Calculated properties

crystal & theory & first defect level above the valence band maximum [eV] & trap depth Ec − Et of the last level [eV] & dark current density (log10) [A/cm²] \\
\hline
O impurity in 1.9-µm-thick silicon with a doping concentration of 2 × 10¹⁴ cm⁻³ & VASP (PBE, full mesh) & 0.900 & 0.254 & -19.7 \\